When the reaction WCl5 → WCl4* + Cl* on a-Al2O3 (7.2 OH/nm²) (1.11 nm² surface unit cell) is calculated with rev-vdW-DF2//r2SCAN+rVV10 (remark: not checked against measurements; one patch of a glass that a learned potential made; other bonds change too; the product is barely a minimum; the slab has a lower form), the reaction energy to the adsorbed products, relative to the separated reactants is -1.46 eV.
We ran r2SCAN-D4//PBE0-D3(BJ) on the gas-phase reaction Ir(acac)(C4H6) → Ir(acac) + butadiene (C4H6: butadiene, acac: acetylacetonato) (remark: not checked against measurements) and found that its bond dissociation enthalpy at 298 K is 407.9 kJ/mol.
We ran r2SCAN+rVV10 on restructured clean β-Ga2O3(010) after O-to-F exchange of 7.3 O nm⁻² at 2 F per O removed (surface unit cell of 1.37 nm²) (remark: a rebuilt layer, which a real surface needn't reach) and found that its shift of the vacuum level from the unmodified surface, relative to the potential deep in the slab is 0.40 eV.
When the aqueous oxidation of the Si-Si bond of SiH3-SiH3 (a cluster model of silicon) by peracetic acid (microsolvated by 3 additional waters, 1 mol/L etchant, concerted oxidation) is calculated with r2SCAN-D4/SMD//B3LYP-D4 (remark: this method missed its lab check), the Gibbs free energy of the reactant complex relative to the separated reactants at 25 °C is 24.1 kJ/mol, the Gibbs energy of the transition state relative to the separated reactants (2 Si-O bonds form, Si-Si breaks, O-O breaks and H transfer, 25 °C) is 75.4 kJ/mol and the ΔG(separated reactants → product complex) at 25 °C is -463.8 kJ/mol.
When Al/β-Mo2N(001) (single adatom, clean surface) is calculated with r2SCAN+rVV10 (remark: this method missed its lab check on barriers; the slab's magnetism may be an artefact), the Ea for hopping along the fast-diffusion direction is 0.936 eV.
We ran scalar-relativistic PBE0 on an isolated pair of neutral B and Hg atoms (lowest electronic state found, relative to the separate atoms) (remark: not checked against measurements) and found that its V(r = 0.2 Å) is 6350.9 eV, its V(r = 0.25 Å) is 3926.3 eV, its V(r = 0.3 Å) is 2585.9 eV, its V(r = 0.35 Å) is 1758.4 eV, its V(r = 0.4 Å) is 1229.9 eV and its V(r = 0.45 Å) is 886.1 eV.
When vanadium (V, which isn't a vacancy) on Ti's site in anatase TiO2 (space group I41/amd) (in its lowest form at each charge) is calculated with DD-r2SCAN (remark: the supercell may bias an open shell's anisotropy; not checked against measurements), the lowest principal elastic dipole moment at charge 0 (positive sign: defect expands the lattice) is -3.3 eV, the intermediate principal elastic dipole component, charge 0 (sign convention: positive = expansive) is -1.3 eV and the largest eigenvalue of the defect force-dipole tensor at charge 0 (positive when the defect expands the lattice) is 0.4 eV.
We ran optB88-vdW//rev-vdW-DF2 on an adlayer of tmeda on Co/Si-terminated CoSi(100) (1.56 nm² cell, tmeda: tetramethylethylenediamine) (remark: not checked against measurements; lies above a mixture of thinner and denser layers in rev-vdW-DF2) and found that its E_ads per adsorbate at 1.9 nm⁻² (average, negative = bound) is -1.64 eV.
We ran ωB97M-V//ωB97X-D3(BJ) on rearranged TeO2F⁺ → TeO2⁺ + F (gas phase) (remark: not checked against measurements) and found that its energy of dissociation at 0 K is 3.38 eV.
We ran a collision-limit estimate on ωB97M-V//PBE0-D3(BJ) on the gas-phase reaction [AlH2(SMe)]2 → 2 AlH2(SMe) (remark: not checked against measurements) and found that its upper-bound log10 k(p→∞) at 200 °C, with k in s⁻¹ is -0.6, its upper-bound log10 k(p→∞) at 300 °C, with k in s⁻¹ is 2.9 and its upper-bound log10 k(p→∞) at 400 °C, with k in s⁻¹ is 5.3.
We ran rev-vdW-DF2 on In in place of one Rh atom 4.3 Å below the Al/Rh-terminated RhAl(110) surface (remark: this method missed its lab check on pure metals) and found that its E_subst for In replacing Rh, with μ(In) = E(InH3, gas) − (3/2)E(H2, gas) and μ(Rh) = E(solid Rh) per atom is 1.84 eV.
When the reaction of the F⁻ ion with SiH(SiH3)2-H (a cluster model of Si) in water that breaks the Si-H bond (4 additional explicit water molecules, 1 M etchant, associative mechanism) is calculated with r2SCAN-D4/SMD//B3LYP-D4 (remark: this method missed its lab check; the change with temperature is unreliable), the lg(k/s⁻¹) per bond from Eyring theory at 80 °C and c(etchant) = 1 mol/L is -2.8.
When tetragonal ditantalum silicide (space group I4/mcm, tetragonal) (stoichiometric compound) is calculated with r2SCAN + transition-state theory with r2SCAN vibrations (remark: this method missed its lab check on diffusion in compounds; a lower path may exist), the Ea of the formula-unit net-transport diffusivity (not tracer) at 300 °C, ⊥ c is 6.79 eV, the base-10 logarithm of the in-plane (basal) formula-unit diffusion coefficient for net, non-tracer transport, in cm²/s, at 100 °C is -90.0, the base-10 logarithm of the in-plane (basal) formula-unit diffusion coefficient for net, non-tracer transport, in cm²/s, at 300 °C is -58.0, the base-10 logarithm of the in-plane (basal) formula-unit diffusion coefficient for net, non-tracer transport, in cm²/s, at 400 °C is -49.1, the pre-exponential factor of the net-transport (non-tracer) diffusion coefficient of whole formula units in the basal plane is 50 cm²/s and the basal-plane activation volume for net diffusive transport of whole formula units (not tracer diffusion) is 1.16 atomic volumes.
When an isolated B⁰–Fe⁰ atom pair (lowest-energy electronic state found) is calculated with scalar-relativistic r2SCAN, the excitation energy from the lowest to the next electron configuration found at 0.1 Å is 0.94 eV, the excitation energy from the lowest to the next electron configuration found at 0.125 Å is 0.80 eV, the excitation energy from the lowest to the next electron configuration found at 0.15 Å is 0.73 eV, the excitation energy from the lowest to the next electron configuration found at 0.2 Å is 0.72 eV, the excitation energy from the lowest to the next electron configuration found at 0.25 Å is 0.83 eV and the excitation energy from the lowest to the next electron configuration found at 0.3 Å is 0.94 eV.
We ran r2SCAN+rVV10 on OH-for-N substitution in a suspended h-BN monolayer (remark: not checked against measurements) and found that its formation energy when neutral (from O2 gas, H2 gas and N2 gas) is -0.61 eV.
When a vacancy of Ga in zinc-blende GaP (space group F-43m) (charge 0, spin 3/2, about Td symmetry, nucleus: Ga with 4 P at 2.36 Å, 4.58 Å from the atom with the most spin, mean of 12 alike) is calculated with HSE06 (remark: the isotropic part lacks core polarization), the smallest-magnitude principal value of the ⁶⁹Ga hyperfine tensor is -3.14 MHz, the intermediate-magnitude principal value of the ⁶⁹Ga hyperfine tensor is -3.29 MHz and the principal value of A(⁶⁹Ga) with the greatest magnitude is -3.51 MHz.
We ran r2SCAN-D4//ωB97X-D3(BJ) on the gas-phase dissociation Sc(vinyl)Cl2 → ScCl2 + C2H3 (remark: not checked against measurements) and found that its D_0 is 3.46 eV.
We ran PW6B95-D3(BJ)//ωB97X-D3(BJ) on the product-side complex on the gas-phase ligand-exchange pathway from NbCl5 + AlH3 to NbHCl4 + AlH2Cl (spin-zero state) (remark: not checked against measurements) and found that its ΔH_298 with respect to the isolated reactants is -173.6 kJ/mol.
When an O atom (bonded to 1 Ga and 2 Zn at 1.81 to 1.92 Å) in a-InGaZnO4 at a low density of 4.75 g/cm³ (quenched structure 8, no defects) is calculated with LAK on r2SCAN geometries (remark: such values missed their lab check; a learned potential made the glass), the NQCC C_Q for ¹⁷O is 3.46 MHz.
We ran ωB97M-V//ωB97X-D3(BJ) on gaseous Mo(N(CH3)2)Cl3 and found that its spin multiplicity of the ground state is 3.
When In on Ta's site in amorphous Ta50Si20N30 (mean over sites) is calculated with PBEsol on r2SCAN geometries (remark: not checked against measurements; a learned potential made the glass; some hops end in hardly any well; sites were chosen for an easy hop of the host's atom), the migration barrier into a neighboring Ta vacancy is 0.66 eV and the activation energy of the vacancy hop relative to that of Ta itself (difference in barriers minus vacancy binding) is -1.60 eV.
When an adlayer of HCOO on Ru(0001) (1.02 nm² cell) is calculated with optB88-vdW//rev-vdW-DF2, the ΔEf per adsorbate at θ = 1.0 nm⁻² (ref. H2O(g), CH4(g), H2(g)) is 0.54 eV, the ΔEf per adsorbate at θ = 4.9 nm⁻² (ref. H2O(g), CH4(g), H2(g)) is 0.40 eV, the ΔEf per adsorbate at θ = 5.9 nm⁻² (ref. H2O(g), CH4(g), H2(g)) is 0.38 eV, the ΔEf per adsorbate at θ = 6.9 nm⁻² (ref. H2O(g), CH4(g), H2(g)) is 0.37 eV, the ΔEf per adsorbate at θ = 7.9 nm⁻² (ref. H2O(g), CH4(g), H2(g)) is 0.37 eV and the ΔEf per adsorbate at θ = 8.8 nm⁻² (ref. H2O(g), CH4(g), H2(g)) is 0.74 eV.
We ran B2GP-PLYP-D3(BJ)//ωB97X-D3(BJ) on the gas-phase ion-pair formation e⁻ + Hf(MeCp)2 → Hf(MeCp)⁺ + MeCp⁻ + e⁻ (remark: not checked against measurements; a ground state's spin is unsure) and found that its thermochemical onset at 0 K is 8.90 eV.
We ran r2SCAN+rVV10 on one Ar atom in a-SiCN:H (39 at.% H, Si36N22C28H54) (most stable site in a single supercell, center 2.86 Å from the nearest unperturbed host atom, shortest guest–host distance d(Ar–H) = 2.88 Å, static) (remark: the glass is a bond-switching model) and found that its highest harmonic vibrational wavenumber of the guest in the rigid glass is 60 1/cm and its harmonic wavenumber ν̃ of the 2nd highest guest mode in a rigid glass matrix is 20 1/cm.